SrCaSc2O5 in P2_1/m, treated as non-magnetic / DFT (r2SCAN) / formation energy: -3.51 eV atom⁻¹
AgCuF4 in P2_1 / DFT (r2SCAN) / maximum atomic magnetic moment μ_max: 0.71 μ_B / magnetisation μ_0M: 0.00 T
FeGa2Ge in Cmcm / DFT (r2SCAN) / magnetization M: 0.00 Bohr magnetons per atom
ScGeNbO6 in Pnc2 / DFT (r2SCAN) / crystallographic density D_x: 5.25 g cm⁻³ / formation energy with respect to competing phases: 65 meV atom⁻¹ / cohesive energy per atom: 6.27 eV atom⁻¹